* Cu3Au-type Pt3Pb, (110) facet: r2SCAN meta-GGA surface energy per unit area 1.1 J/m2
* Cr1 N7 Ni2 Th4 (Immm), (017) facet: r2SCAN+rVV10 surface energy per unit area 1.8 J/m2
* PtSiS (Pbca), (001) surface: r2SCAN+rVV10 surface energy per unit area 0.8 J/m2
* Tc2 V3 (I4/mmm), (112) facet: r2SCAN meta-GGA surface energy per unit area 3.4 J/m2
* wurtzite AlN (P63mc), (10-10) surface: r2SCAN meta-GGA surface energy per unit area 2.4 J/m2
* cubic antiperovskite Ca3SiO, (210) facet: r2SCAN meta-GGA surface energy per unit area 1.1 J/m2
* N2 O2 Rb1 Sc1 Zr2 (P63mc), (0001) facet: r2SCAN meta-GGA surface energy per unit area 0.3 J/m2
* Hf3N4 (P2/c), (121) surface: r2SCAN meta-GGA surface energy per unit area 1.4 J/m2
* C2 Ta1 V1 (I41/amd), (100) facet: r2SCAN meta-GGA surface energy per unit area 1.6 J/m2
* V3WRe5Al (I4/mmm), (118) surface: r2SCAN meta-GGA surface energy per unit area 3.5 J/m2
* Hf6 Lu8 O23 (P1), (111) facet: r2SCAN meta-GGA (remark: may be polar) surface energy per unit area 1.1 J/m2
* Cd1 P1 Sb1 Sn1 (Cc), (021) facet: r2SCAN+rVV10 surface energy per unit area 0.6 J/m2
* Cl4 Li1 Nd1 (I41/a), (100) facet: r2SCAN+rVV10 (remark: perhaps lowered by a distortion) surface energy per unit area 0.3 J/m2
* Al7 In5 S18 (P1), (001) facet: r2SCAN meta-GGA (remark: perhaps lowered by a distortion) surface energy per unit area 0.6 J/m2
* As2 Hf1 O7 (C2), (11-1) facet: r2SCAN meta-GGA (remark: may be polar) surface energy per unit area 1.3 J/m2
* Co2 Ge1 Se1 (Pmn21), (012) facet: r2SCAN+rVV10 surface energy per unit area 1.2 J/m2
* AlF3 (Fd-3m), (100) surface: r2SCAN meta-GGA (remark: may be polar) surface energy per unit area 2.9 J/m2
* B1 Cu1 S2 (Pna21), (100) facet: r2SCAN+rVV10 surface energy per unit area 0.5 J/m2
* B1 Nb2 (I4/mcm), (100) facet: r2SCAN meta-GGA surface energy per unit area 3.0 J/m2
* Cr3 Ga1 W2 (P-3m1), (0001) facet: r2SCAN meta-GGA surface energy per unit area 2.8 J/m2
* Ga16 In7 N24 Tl1 (Pm), (11-1) facet: r2SCAN meta-GGA surface energy per unit area 1.7 J/m2
* NiCuBe2 (Fm-3m), (331) surface, no spin: r2SCAN meta-GGA surface energy per unit area 2.3 J/m2
* N2 Ni1 W1 (P63/mmc), (11-24) facet: r2SCAN meta-GGA surface energy per unit area 2.5 J/m2
* Mo1 O3 (I-42d), (112) facet: r2SCAN meta-GGA surface energy per unit area 0.4 J/m2
* Bi4 Ni3 Rh3 Sb2 Y6 (Pmm2), (120) facet, non-spin-polarized: r2SCAN meta-GGA surface energy per unit area 1.2 J/m2
* RuIr2Sn7 (I4/mmm), (111) surface: r2SCAN meta-GGA surface energy per unit area 0.9 J/m2
* Cs2 O12 Ti1 W3 (R3m), (10-14) facet: r2SCAN meta-GGA surface energy per unit area 0.7 J/m2
* Cu2 Ge1 S1 Te2 (Imm2), (010) facet: r2SCAN meta-GGA surface energy per unit area 0.3 J/m2
* Al1 Co2 Mn1 (Fm-3m), (331) facet: r2SCAN meta-GGA surface energy per unit area 2.5 J/m2
* Al3 Lu2 Ru1 (P63/mmc), (20-21) facet: r2SCAN meta-GGA surface energy per unit area 1.7 J/m2
* Ir8 K15 O30 Sc7 (Cm), (20-3) facet: r2SCAN meta-GGA (remark: may be polar) surface energy per unit area 0.8 J/m2
* K6 O9 S2 (Fm-3m), (331) facet: r2SCAN meta-GGA (remark: perhaps lowered by a distortion) surface energy per unit area 0.2 J/m2